Calculated properties

wurtzite AlN (space group P6₃mc, no. 186), S–Ti defect pair (S_N–Ti_Al), charge 0, spin 1, about C3v symmetry, nucleus: Al with 3 N at 1.85 to 1.87 Å and 1 S at 2.20 Å, 3.76 Å from the atom with the most spin, mean of 3 alike by HSE06 → aluminum-27 nuclear quadrupole coupling eQV_zz/h 9.63 MHz, EFG asymmetry parameter η 0.34, spin density integrated over the atom's Voronoi cell 0.014 electrons, local s-channel spin population (PAW-sphere projection) 0.002 electrons, p-projected spin magnetization within the atom's PAW sphere 0.005 electrons, integrated d spin density inside the atomic PAW sphere 0.001 electrons
α-Al₂O₃ (space group R3̄c, no. 167), F–Mg defect pair (F_O–Mg_Al), charge +1, spin 1/2, about C1 symmetry, nucleus: Al with 6 O at 1.85 to 1.95 Å, 1.94 Å from the atom with the most spin by PBEsol on HSE06 geometries (remark: HSE06, which gave the structure, may spread the hole too far) → aluminum-27 nuclear quadrupole coupling eQV_zz/h 2.76 MHz, spin density integrated over the atom's Voronoi cell -0.003 electrons